At the ωB97M-V//ωB97X-D3(BJ) level, the gas-phase dissociation InMe(OiPr)⁻ → InMe⁻ + OiPr (remark: not checked against measurements) shows an energy of dissociation at 0 K of 3.57 eV. At the ωB97M-V//ωB97X-D3(BJ) level, the gas-phase dissociation SnF4(PMe3)⁻ → SnF3(PMe3) + F⁻ (remark: not checked against measurements) shows an energy of dissociation at 0 K of 2.86 eV.